[PBE0-D3(BJ)//ωB97X-D3(BJ)] exit-channel complex of the protolysis Pt(OH)F₅(g) + H₂O(g) → Pt(OH)₂F₄(g) + HF(g), triplet spin state (remark: not checked against measurements; strong spin-orbit coupling is left out): 298 K enthalpy referenced to the isolated reactants = -79.1 kJ/mol
[HSE06 on r2SCAN geometries] amorphous multicomponent oxide with In, Ga and Zn cations in a mole ratio of 2:1:2, O atom (bonded to 2 In and 2 Ga; 3.41 Å from the defect) at interstitial H (charge +1; as a hydroxyl; nearest metals Zn at 2.5 Å, Zn at 2.5 Å, Ga at 2.5 Å, In at 2.7 Å and In at 3.2 Å) (remark: such values missed their lab check; a learned potential made the glass): nuclear quadrupole coupling constant C_Q of ¹⁷O = 1.90 MHz
[RPBE//rev-vdW-DF2] atomic N adsorbed on Mo(110) precovered with 2.3 (EtCp) per nm², 1.75 nm² cell (remark: the same calculation in rev-vdW-DF2 missed its lab check on clean surfaces; the clean surface's cell may differ in width): coverage-induced change in adsorption energy from the clean surface (positive if weaker) = 0.13 eV
[r2SCAN+rVV10] Cd-doped wurtzite ZnS with Cd on 50% of cation sites, zero pressure, one Zn₂₄Cd₂₄S₄₈ SQS, single-domain state (remark: not checked against measurements; uncertain, as one strain is very soft): d33 piezoelectric coefficient = 5.9 pm/V, d31 piezoelectric coefficient = -3.2 pm/V, d15 piezoelectric coefficient = -9.4 pm/V
[DFT-HSE06] cubic Y₂O₃ (Ia3̄, #206), Ge(Y)-Ge(Y) complex, charge -1, spin 1/2, on the Y site with 6 O at a mean 2.28 Å and the Y site with 6 O at a mean 2.28 Å, about C1 symmetry, nucleus: O with 1 Ge at 1.87 Å and 3 Y at 2.36 to 2.45 Å, 1.87 Å from the atom with the most spin (remark: this charge is never the stable one): p-projected spin magnetization within the atom's PAW sphere = 0.084 electrons
[PBE0-D3(BJ)/SMD//B3LYP-D4] aqueous Ge-Si oxidation by CH3CO3H (SiGe cluster model: GeH(SiH₃)₂-SiH₃), +3 explicit H2O, 1 M etchant, 1-step oxidation (remark: this method missed its lab check; the change with temperature is unreliable; ωB97M-V's barriers for Ge and SiGe are far above those from measured etch rates): log10 of the Eyring rate constant per bond (s⁻¹) at 80 °C and 1 M etchant = -2.4
[DFT-HSE06] m-HfO₂, Cuᵢ-Sn(Hf) complex, charge +2, spin 1/2, about C1 symmetry, nucleus: Cu with 4 O at 1.90 to 1.93 Å, 1 Sn at 2.53 Å and 1 Hf at 2.56 Å, part of the defect and with the most spin (remark: transition-metal guests' couplings missed their lab check; much of the isotropic part may be the PAW potential's error; the orbital term is left out, and may be large): Fermi contact contribution to the ⁶³Cu hyperfine coupling = -369 MHz
[PBE0-D3(BJ) on r2SCAN+rVV10 geometries] amorphous SiO2 of ordinary density, built by bond switching, reaction Si-O + HCl → Si-Cl + H-O of one molecule with one Si-O bond, at one 1.64 Å bond picked for a low transition state, with the attacked Si bonded to 4 O, and the leaving O to 2 Si at an angle of 113° to the bond (remark: the glass is a bond-switching model): computed supercell bandgap at the Γ point prior to insertion of the molecule = 8.31 eV, computed supercell band gap at Γ with the unreacted molecule nearby = 7.82 eV, computed supercell bandgap at the Γ point in the transition state = 6.91 eV, computed band gap Eg of the simulation cell (Γ point, product) = 8.17 eV
[ωB97M-V/SMD//B3LYP-D4 with 12 explicit outer waters and a learned potential's vibrations] aqueous conversion of [La(C2H4NO2)2(H2O)5]⁺ (tricapped trigonal prismatic, singlet, ligand bound by 2 amine N and 2 carboxyl O) to [La(C2H4NO2)2(H2O)6]⁺ (capped square antiprismatic, singlet, ligand bound by 1 amine N and 2 carboxyl O), balanced by liquid water; ligand, in any protonation state: glycinate (remark: not checked against measurements; unsure by about 10 kJ/mol): standard Gibbs energy difference (products − reactants) at 25 °C = 6.0 kJ/mol
[ωB97X-D3(BJ)] the gas-phase protolysis Sc(N(CH3)2)3 + HCOOH → Sc(N(CH3)2)2(HCOO) + HN(CH3)2: r_Sc–O (new bond in product 1) = 2.18 Å, Mayer bond index for the Sc-O bond formed in the first product = 0.96, Hirshfeld charge of Sc in the first product = 0.65 e, length of the newly formed H–N bond in the second product = 1.01 Å, Mayer bond order of the new H-N bond in the second product = 0.98
[PBEsol on rescaled r2SCAN geometries] WN (Pm3̄m, #221), C trapped at a vacancy of W (remark: not checked against measurements): base-10 logarithm of the number of vacancies per host atom needed to bind half of the carbon atoms at 100 °C = -14.4, base-10 logarithm of the number of vacancies per host atom needed to bind half of the carbon atoms at 400 °C = -8.4, base-10 logarithm of the number of vacancies per host atom needed to bind half of the carbon atoms at 800 °C = -5.7
[r2SCAN on HSE06 geometries] corundum (Al₂O₃), Hᵢ-Zn(Al) complex, charge +1, spin 1/2, about C1 symmetry, nucleus: Al with 6 O at 1.84 to 1.95 Å, 1.93 Å from the atom with the most spin: ∫(ρ↑ − ρ↓) dV over the atom's Voronoi cell = -0.005 electrons
[dielectric-dependent r2SCAN hybrid on r2SCAN geometries] AlAs (F4̄3m, #216), C on As's site at the As core of the 90° Shockley partial, Burgers vector 1/6⟨112⟩, line along ⟨110⟩, glide plane (111), core structure: glide set, with the double-period reconstruction, one defect per 16.1 Å of line (remark: the same calculation in r2SCAN missed its lab check in Si; includes the potential of a charged line, which depends on the cell): binding energy to the dislocation in charge state -1 (positive = attractive) = 1.02 eV
[DFT-PBEsol] NH₂/NH-terminated β-Si₃N₄(0001) (6.0 NH₂ nm⁻², 6.0 NH nm⁻²), band of the umbrella of CH3 bonded to C (2 modes per cell) at the reacting site after the step Ru(dmbd)(CO)3 → Ru(dmbd)(CO)2* + CO (dmbd = 2,3-dimethylbutadiene), in-plane cell area of 1.5 nm² (remark: not checked against measurements; the product may have lower forms): IIR per cell (E ⊥ surface) = 4.9 km/mol
[HSE06 on r2SCAN geometries] tantalum-doped GeO₂ in the rutile (P42/mnm) structure (Ta on 4.17% of Ge sites, 1.5×10²¹ Ta atoms per cm³), periodically repeated neutral dopants, lattice constants fixed at the undoped r2SCAN values, no SOC (remark: not checked against measurements; one dopant per cell can't show mixed charge states): number of free charge carriers in the host bands per impurity atom = 0.00
[RPBE on r2SCAN geometries] NbB2 (P6/mmm), Bi on Nb's site (remark: not checked against measurements): defect formation energy of dissolved Bi, chemical potentials fixed by bulk Bi and bulk Nb = 8.30 eV
[PBEsol ΔSCF on r2SCAN+rVV10 geometries] ZrO₂(1̄11) (monoclinic, hydroxylated, bridging OH at 4.5 nm⁻²), C atom (in C16H41HfN4; bonded to 2 H, N and C; one of 8 alike) of reacted Hf(NEt2)4 (turned into C16H41HfN4 (with H from the slab, on O)), adsorption density 0.56 nm⁻² (remark: its lab check passed, but had no case like this; other products may be lower): C 1s binding energy (referenced to the vacuum level of the adsorbate-free surface, calibrated to one measured line) = 290.28 eV
[r2SCAN molecular dynamics] GaSb (F-43m), recoiling Sb atom, bonded to 4 Ga, 144-atom cell at 0 K, kicked along [-0.2 -1 -0.57], 29° from pointing at a bonded neighbour, on a line that passes 1.3 Å from the Ga atom 2.3 Å ahead, one trajectory after a recoil of 14.3 eV: PKA kinetic energy at t = 7.58 fs = 13.62 eV, PKA kinetic energy at t = 10 fs = 13.07 eV, PKA kinetic energy at t = 15.01 fs = 11.44 eV, PKA kinetic energy at t = 23.38 fs = 7.97 eV, PKA kinetic energy at t = 33.57 fs = 5.51 eV, PKA kinetic energy at t = 52.34 fs = 3.95 eV
[HSE06 on r2SCAN geometries] amorphous multicomponent oxide with In, Ga and Zn cations in a mole ratio of 2:1:3, Ga atom (bonded to 4 O at 1.80 to 1.89 Å), pristine, quenched model 6 (remark: such values missed their lab check; a learned potential made the glass): NQCC C_Q for Ga-71 = 17.6 MHz
[DFT (LDA)] wurtzite GaN with Zn on 16.7% of the cation sites and Sn on 16.7% of the cation sites, stress-free, one quasi-random Ga32Zn8Sn8N48 cell, uniform polarization reversal through the layered hexagonal structure (remark: the same calculation in r2SCAN+rVV10 missed its lab check; real films switch at far lower fields): forward-switching intrinsic Ec, from the steepest gradient of the energy–polarization path = 32.7 MV/cm, intrinsic Ec from the steepest slope of the path (backward) = 32.3 MV/cm
[DFT-HSE06] nitrogen vacancy (V_N) in the vicinity of the Si₃N₄/GaN(11̄00) interface, 3-coordinate site (bonded to Si) in a-Si₃N₄, 1.3 Å away from interface 2, electron chemical potential at the GaN VBM, N₂ molecules as reservoir (remark: one site in one model; not converged with the cell's size; not checked against measurements): defect formation energy in charge state +1 = -0.72 eV, defect formation energy in charge state -1 = 6.80 eV
[DFT-r2SCAN] amorphous gallium-zinc oxide (5:1 Ga:Zn), 22 O atoms (those within 4 Å of the defect) at an O vacancy with one H 3.9 Å away (charge +1; as H on metal; the missing O was bonded to 3 Ga; the metals nearest to the vacant site are Ga at 1.8 Å, Ga at 2.1 Å, Ga at 2.4 Å, Ga at 2.9 Å and Ga at 3.2 Å) (remark: not checked against measurements; a learned potential made the glass; without the cell's charged background, about 0.2 eV higher per unit of positive charge): initial-state contribution to the mean oxygen 1s binding-energy shift from the same atoms in the absence of the defect = 0.18 eV
[RPBE] Ti substituting for Al at the coincidence interface of Al3Sc(111) with Ti(0001), 1 solute per 0.87 nm², 1:4 surface unit cell match, twist angle 0°, Ti strain -1.6% and -1.6% (remark: the same calculation in r2SCAN missed its lab check; an idealized interface, with no sites tried inside the Ti; the conductor would break within itself first): free-surface minus interface segregation energy per solute atom (Rice-Wang, negative = embrittling), with the solute on the Al₃Sc fracture surface = 0.08 eV
[r2SCAN+rVV10] non-polar orthorhombic (Pbcn) HfO2 with La on 12.5% of the cation sites and compensating vacancies on 3.12% of the O sites, with the dopants filling adjacent cation planes in turn, normal to the polar phase's b axis, fully relaxed Hf₂₈La₄O₆₂ supercell: mean Bader charge on La atoms = 2.16 e, mean Bader charge on Hf atoms = 2.72 e, mean Bader charge on O atoms = -1.37 e